{"compound": "GdNpSe₄", "space_group": "Imm2", "method": "r2SCAN+rVV10", "ΔH_f [eV atom⁻¹]": -1.71}
{"compound": "Ca₂IrGe₂", "space_group": "C2/m", "method": "r2SCAN", "remark": "metallic, and in good metals electrons carry most of the heat", "K/G": 1.51, "longitudinal sound velocity v_L [km s⁻¹]": 4.56, "transverse wave speed c_T [km s⁻¹]": 2.70, "average sound speed v_avg [km s⁻¹]": 2.99, "Debye temperature [K]": 321, "amorphous limit of the lattice thermal conductivity [W m⁻¹ K⁻¹]": 0.72}
{"compound": "MnGa₄", "space_group": "Im3̄m", "method": "r2SCAN", "optical dielectric constant (real part, 633 nm)": 19, "imaginary permittivity ε″ at 633 nm": 14}
{"compound": "MnCoRuGa", "space_group": "F4̄3m", "method": "r2SCAN", "bare plasma frequency ω_pl [eV]": 3.08, "root-mean-square Fermi velocity [×10⁵ m/s]": 3.37, "ρ_0 × λ [×10⁻¹⁶ Ω m²]": 19.0}
{"compound": "Nb₆AlSn", "space_group": "Pm3̄", "method": "r2SCAN", "average Bader volume per Nb atom [Å^3]": 17.9, "average Bader volume per Al atom [Å^3]": 14.7, "average Bader volume per Sn atom [Å^3]": 22.4}
{"compound": "Sr5(O2)(PO4)3", "space_group": "P63/m", "method": "r2SCAN", "3p orbital population per P atom (occupied states)": 1.0, "barycentre of the filled part of the P 3p band referenced to the Fermi energy [eV]": -5.91, "2p orbital population per O atom (occupied states)": 5.0, "barycentre of the filled part of the O 2p band referenced to the Fermi energy [eV]": -3.72}
{"compound": "Pu₄PCl₅", "space_group": "C2/m", "method": "r2SCAN+rVV10", "ΔH_f [eV atom⁻¹]": -2.03}
{"compound": "HfMnNiAl₅", "space_group": "I4mm", "method": "r2SCAN", "density of states at the Fermi level [per eV per atom]": 0.56}
{"compound": "CaPt4Sn", "space_group": "F-43m", "method": "r2SCAN", "R(450 nm) [%]": 58, "R(550 nm) [%]": 63, "R(633 nm) [%]": 59, "R(650 nm) [%]": 58}
{"compound": "Sc₂IrZn", "space_group": "Fm3̄m", "method": "r2SCAN", "ΔH_f [eV atom⁻¹]": -0.78}
{"compound": "Sc4CSb2N", "space_group": "P-3m1", "method": "r2SCAN", "imaginary part of the interband dielectric function at 0.5 eV": 48, "imaginary part of the interband dielectric function at 0.75 eV": 50, "imaginary part of the interband dielectric function at 1 eV": 25, "imaginary part of the interband dielectric function at 1.25 eV": 25, "imaginary part of the interband dielectric function at 1.5 eV": 16, "imaginary part of the interband dielectric function at 2 eV": 10}
{"compound": "Pd₄AuSn", "space_group": "C2/m", "method": "r2SCAN", "free-carrier plasma energy without interband screening [eV]": 5.83, "lowest of the three principal unscreened plasma energies [eV]": 5.05, "localised surface plasmon Q factor (−ε_1/ε_2) for 633 nm light": 0.48, "opaque-surface solar absorptance α_sol [%]": 35, "visible light transmittance of a 10 nm film [%]": 29, "spectral extent of optical hyperbolicity [eV]": 0.00}
{"compound": "Hg₃SiS₂F₆", "space_group": "P3̄m1", "method": "r2SCAN+rVV10", "ΔH_f [eV atom⁻¹]": -1.99}
{"compound": "Sc₂Mg₃Zr", "space_group": "P4/mmm", "method": "r2SCAN", "ρλ along the worst axis [×10⁻¹⁶ Ω m²]": 27.1, "degree of spin polarization of the current [%]": 12}
{"compound": "BaMg2Sb2", "space_group": "P-3m1", "method": "r2SCAN+rVV10 shifted to the HSE06 gap", "computed E_onset − E_g [eV]": 0.79, "direct absorption onset at α = 10 μm⁻¹ [eV]": 2.23, "direct-transition absorption coefficient α(589 nm) [per μm]": 0.00, "limiting efficiency of a 0.5-micrometre-thick solar cell based on the direct absorption spectrum [%]": 11.0}
{"compound": "PbVO₂(PO₄)", "space_group": "P2₁/c", "method": "r2SCAN", "ΔE(VB1–VB2) [eV]": 0.00}
{"compound": "Pd₂CuBi", "space_group": "P4/mmm", "method": "r2SCAN", "average Bader volume per Pd atom [Å^3]": 17.5, "average Bader volume per Cu atom [Å^3]": 12.3, "average Bader volume per Bi atom [Å^3]": 20.8}
{"compound": "LaNiGaAl", "space_group": "R3m", "method": "r2SCAN", "incompressibility [GPa]": 84}
{"compound": "YCoRh₂C", "space_group": "P4/mmm", "method": "r2SCAN", "average Bader charge of Y [e]": 1.70, "average Bader charge of Co [e]": 0.12, "average Bader charge of Rh [e]": -0.43, "average Bader charge of C [e]": -0.96}
{"compound": "YMgTiS₄", "space_group": "Imma", "method": "r2SCAN", "minimum Mg–S interatomic distance [Å]": 2.44, "minimum Ti–S interatomic distance [Å]": 2.50, "minimum Y–S interatomic distance [Å]": 2.70}
{"compound": "Li₂PuSe₃", "space_group": "C2/m", "method": "r2SCAN", "size of the spin moment per plutonium atom with spin-orbit interaction included [Bohr magnetons]": 3.98}
{"compound": "SrRhSb", "space_group": "Pnma", "method": "r2SCAN", "ρλ along the worst axis [×10⁻¹⁶ Ω m²]": 24.6}
{"compound": "ZrPt5Al", "space_group": "P4/mmm", "method": "r2SCAN", "computed bandgap energy [eV]": 0.00}
{"compound": "Ag₃GeP₇", "space_group": "P2₁/m", "method": "r2SCAN", "nearest-neighbour P–P distance [Å]": 2.18, "minimum Ge–P interatomic distance [Å]": 2.44, "minimum Ag–P interatomic distance [Å]": 2.49}